Simulation summary

crystal & space group & system & functional & Pd solution enthalpy [eV] & solution enthalpy ΔH_sol of Pd at the solid solubility limit [eV] & ΔV per Pd atom [Å³] \\
\hline
cubic Co₇Ni & Fm3̄m, cubic & Pd at infinite dilution & r²SCAN & 0.29 & 0.32 & 5.2 \\
orthorhombic Ti₂GeSi₃ & Pmmn, orthorhombic & Pd at infinite dilution & r²SCAN & -0.82 & 0.20 & 0.7 \\
Ti6CN & P-31c & dilute Pd solute & r²SCAN & 0.71 & 2.08 & -3.3 \\